DFT results

Si2Ti in Cmcm, Sb interstitial defect by r2SCAN (remark: not checked against measurements; it pushes an atom of Si off its site) → dissolution energy of Sb, referenced to bulk Sb 6.31 eV
CNb in Fm-3m, Au interstitial defect by RPBE on r2SCAN geometries (remark: not checked against measurements; the ideal crystal is unstable in this method; it pushes an atom of C off its site) → dissolution energy of Au, referenced to bulk Au 8.32 eV
NZr in Fm-3m, Ir-for-Zr substitution, rich limits set by the pure elements or spontaneous vacancies, ignoring other compounds by PBEsol on r2SCAN geometries (remark: not checked against measurements) → defect formation energy of dissolved Ir, Zr-rich chemical potentials, bulk Ir reference 5.52 eV, defect formation energy of dissolved Ir, N-rich chemical potentials, bulk Ir reference 2.55 eV
Al2Pt in Fm-3m, Ge-for-Al substitution, rich limits set by the pure elements or spontaneous vacancies, ignoring other compounds by optB86b-vdW on r2SCAN geometries (remark: not checked against measurements) → defect formation energy of dissolved Ge, Pt-rich chemical potentials, bulk Ge reference -0.59 eV, defect formation energy of dissolved Ge, Al-rich chemical potentials, bulk Ge reference 0.73 eV